DFT results

According to ωB97M-V/SMD//B3LYP-D4 with no outer waters, [Cu(H2PO4)3(H2O)2]⁻ dissolved in water (square pyramidal, doublet, ligand bound by 3 phosphoryl O, protonated at phosphoryl O ×6; ligand, in any protonation state: phosphate) has a lowest Wiberg bond order from Cu to the ligand's phosphoryl O of 0.07, a highest Wiberg bond order from Cu to the ligand's phosphoryl O of 0.22, a lowest Wiberg bond order from Cu to water of 0.16 and a highest Wiberg bond order from Cu to water of 0.19.
At the r2SCAN+rVV10 level, dicobalt hexacarbonyl tert-butylacetylene adsorbed on clean W(110) (0.67 intact molecules per nm²) (remark: this method missed its lab check; partly dissociated, with a bond stretched by over 18%) shows an adsorption energy (negative if bound) of -9.57 eV.